When InTa3O9 (C2/c, monoclinic) is calculated with HSE06 hybrid DFT, the theoretical band gap E_g is 5.72 eV.
When kesterite-type copper zinc silicon selenide is calculated with r²SCAN+rVV10, the magnetization M is 0.00 μ_B/atom.
We ran r2SCAN meta-GGA on Hf2Be2In (P4/mbm, tetragonal) and found that its cell volume per atom is 16.1 Å3/atom.
When NaCu2S2(10-11) surface (P-3m1, trigonal) is calculated with r2SCAN meta-GGA, the work function φ is 4.83 eV.
We ran r²SCAN+rVV10 on SrCdSbH(11-20) surface (P3m1, trigonal) and found that its surface energy is 0.65 J/m^2.
When Zr3Cu3O (Fd-3m, cubic) is calculated with r2SCAN meta-GGA, the cell volume per atom is 14.8 Å3/atom.
We ran r²SCAN+rVV10 on Cu2CdGeTe2Se2(11-1) surface (C2, monoclinic) (remark: may be polar) and found that its surface energy is 0.56 J/m^2.
We ran r²SCAN with spin-orbit coupling on Sr3SbBO3 (P6_3/mmc, hexagonal) and found that its VBM spin splitting (r2SCAN) is 0.000 meV, its r²SCAN linear spin-splitting constant α_VBM is 0.00 eV Å, its relative weight of the Rashba component in the r2SCAN valence-band-edge spin texture is 0.00 %, its spin splitting at the bottom of the conduction band with the r2SCAN meta-GGA is 0.000 meV and its coefficient of the k-linear term in the conduction-band-edge spin splitting calculated with r2SCAN is 0.00 eV Å.